Q: What does HSE06 give for H interstitial near the m-HfO2(001)/a-SiO2 interface (0.5 Å inside a-SiO2 from interface 1, coordinated by 1 O (q = +1) or 2 Hf (q = -1)) (remark: one site in one model; a metastable level; the H stays a proton, with its electrons on the stack's own atoms; its depth differs with its charge; this method missed its lab check; includes rebonding)?
A: The vertical level above the valence band of monoclinic HfO2, charge -1 to 0 is 0.70 eV, the E_rel (q: -1 → 0, after the vertical transition) is 2.52 eV and the total mass-weighted displacement, 0/-1 is 6.1 amu^½ Å.